{"compound": "amorphous SiO2 with 4.1×10¹⁴ OH/cm²", "system": "reaction O-H* + MoCl5 → O-MoCl4* + HCl at a full inhibitor layer of ethanol (bound by EtOH + OH* → C2H5O* + H2O; 3.4 per nm²), 1.45 nm² periodic slab, gas held at 10 Pa", "method": "transition-state theory on rev-vdW-DF2//r2SCAN+rVV10", "remark": "not checked against measurements; one patch of a glass that a learned potential made; the slab has a lower form; with estimated vibrations", "common logarithm of the forward reaction rate coefficient (per second, from the adsorbed state) at 400 °C": -0.8}
{"compound": "clean Ru(0001) surface", "system": "reaction MoO2Cl2 → MoO2Cl2* (between the inhibitors) at a full inhibitor layer of trimethoxy(propyl)silane (bound by Si(nPr)(OMe)3 → SiC6H15O3* + ½ H2; 1.9 per nm²), 1.57 nm² periodic slab, gas held at 10 Pa", "method": "transition-state theory on optB88-vdW//r2SCAN+rVV10", "remark": "not checked against measurements; from a constrained structure, not a true saddle; the adsorbed precursor is ionized, so this holds only at about one per cell; the inhibitors move aside, over an unknown barrier; the top may be a constrained point on the way into the layer; with estimated vibrations", "common logarithm of the forward reaction rate coefficient (per second, from the adsorbed state) at 400 °C": 7.2}
{"compound": "amorphous HfO2 with 6.7×10¹⁴ OH/cm²", "system": "reaction O-H* + Hf(MeCp)2Me(OMe) → O-Hf(MeCp)2Me* + MeOH (Hf(MeCp)2Me(OMe) = methoxo(methyl)bis(methylcyclopentadienyl)hafnium) at a full inhibitor layer of acetylacetone (enol) (bound by Hacac + OH* → C5H7O2* + H2O; 3.3 per nm²), less one molecule per cell,, 1.19 nm² periodic slab, gas held at 10 Pa", "method": "transition-state theory on rev-vdW-DF2//r2SCAN+rVV10", "remark": "not checked against measurements; a spectator ligand has slipped on or left its metal; one patch of a glass that a learned potential made; with estimated vibrations", "common logarithm of the forward reaction rate coefficient (per second, from the adsorbed state) at 250 °C": -11.4}
{"compound": "clean W(110) surface", "system": "reaction Mo(NMe2)4 → Mo(NMe2)3* + NMe2* (Mo(NMe2)4 = tetrakis(dimethylamido)molybdenum) at a full inhibitor layer of butanethiol (bound by BuSH → C4H9* + S* + ½ H2; 2.7 per nm²), 1.48 nm² periodic slab, gas held at 10 Pa", "method": "transition-state theory on optB88-vdW//r2SCAN+rVV10", "remark": "not checked against measurements; an unconfirmed saddle; the inhibitors move aside, over an unknown barrier; with estimated vibrations", "common logarithm of the forward reaction rate coefficient (per second, from the adsorbed state) at 250 °C": -4.6}
{"compound": "a-Si3N4 with 4.3 NH2/nm² and 4.3 NH/nm²", "system": "reaction N-H* + Ru(C6H6)(chd) → N-Ru(C6H6)(chd·H)* (Ru(C6H6)(chd) = (benzene)(1,3-cyclohexadiene)ruthenium) at a full inhibitor layer of acetylacetone (enol) (bound by Hacac + NH2* → C5H7O2* + NH3; 3.4 per nm²), less one molecule per cell,, 1.16 nm² periodic slab, gas held at 10 Pa", "method": "transition-state theory on rev-vdW-DF2//r2SCAN+rVV10", "remark": "not checked against measurements; a spectator ligand has slipped on or left its metal; an unconfirmed saddle; its edge-sharing tetrahedra may be unusually reactive; one patch of a glass that a learned potential made; the slab has a lower form; with estimated vibrations", "common logarithm of the forward reaction rate coefficient (per second, from the adsorbed state) at 250 °C": -10.8}
{"compound": "amorphous Al2O3 with 7.2 OH per nm²", "system": "reaction Mo(CO)6 → Mo(CO)5* + CO at a full inhibitor layer of benzotriazole (bound by benzotriazole + OH* → C6H4N3* + H2O; 3.6 per nm²), 1.11 nm² cell, gas at 10 Pa", "method": "transition-state theory on HSE06-D3(BJ)//r2SCAN+rVV10", "remark": "not checked against measurements; from a constrained structure, not a true saddle; one patch of a glass that a learned potential made; the slab has a lower form; with estimated vibrations", "common logarithm of the forward reaction rate coefficient (per second, from the adsorbed state) at 250 °C": -48.6}
{"compound": "clean TiN(100)", "system": "reaction [C5H9O2]* + Ru(EtCp)2 → EtCp* + [C5H9O2]Ru(EtCp)* (Ru(EtCp)2 = bis(ethylcyclopentadienyl)ruthenium) at a full inhibitor layer of pivalic acid (bound by tBuCOOH → C5H9O2* + ½ H2; 3.9 per nm²), 1.78 nm² periodic slab, gas held at 10 Pa", "method": "transition-state theory on optB88-vdW//r2SCAN+rVV10", "remark": "not checked against measurements; from a constrained structure, not a true saddle; its electronic state is in doubt; the reference layer relaxed to a lower form; with estimated vibrations", "common logarithm of the forward reaction rate coefficient (per second, from the adsorbed state) at 250 °C": -84.4}
{"compound": "hydroxylated monoclinic ZrO2(-111), with 4.5 bridging OH per nm²", "system": "reaction O-[C5H13O2Si]* + Ru(EtCp)2 → O-Ru(EtCp)* + [C5H13O2Si]EtCp* (Ru(EtCp)2 = bis(ethylcyclopentadienyl)ruthenium) at a full inhibitor layer of trimethoxy(propyl)silane (bound by Si(nPr)(OMe)3 + H* → SiC5H13O2* + CH4O; 2.3 per nm²), less one molecule per cell,, 1.33 nm² cell, gas at 10 Pa", "method": "transition-state theory on optB88-vdW//r2SCAN+rVV10", "remark": "not checked against measurements; with estimated vibrations", "common logarithm of the forward reaction rate coefficient (per second, from the adsorbed state) at 250 °C": -23.6}